First-principles data

TiO2 (anatase, 12 f.u.) with 1 of the Ti sites occupied by Mg and 1 of the O sites vacant, lowest arrangement found, stress-free, space group P1, the ideal anatase cell's axes a ≤ b | r2SCAN+rVV10 (remark: not checked against measurements; an anion lies between two sites, so this means little; includes local shifts around the defects) | polar displacement parallel to a averaged over titanium sites: 0.005 Å | mean Ti polar displacement ⟨u_b⟩: 0.071 Å | average polar shift of Ti in the c direction: 0.051 Å | ionic polarization calculated from formal charges: 13.9 μC cm⁻²
gas-phase dissociative electron attachment e⁻ + AlH(NHtBu) → Al(NHtBu) + H⁻ | r2SCAN-D4//ωB97X-D3(BJ) (remark: not checked against measurements) | thermochemical threshold at 0 K: 1.34 eV
a-InGaZnO4 model prepared by cooling at 270 K/ps, In atom (bonded to 5 O and 1 H; to 6 O without the defect; 2.30 Å from the defect) at an O vacancy holding one H (charge +1; as H on metal; the missing O was bonded to 2 In, 1 Ga and 1 Zn; nearest metals Ga at 1.8 Å, In at 2.2 Å, In at 2.3 Å, Zn at 2.4 Å and In at 3.6 Å) | HSE06 on r2SCAN geometries (remark: such values missed their lab check, which had only other elements; a learned potential made the glass) | ¹¹⁵In C_Q: 226 MHz
the gas-phase reaction Ta(NtBu)(NMe2)3 + H2 → Ta(NtBu)H(NMe2)2 + HNMe2 | PBE0-D3(BJ) (remark: not checked against measurements) | ΔH_rxn at 298 K: 79.3 kJ/mol | entropy of reaction at 298 K and 1 bar: 72 J/(mol K)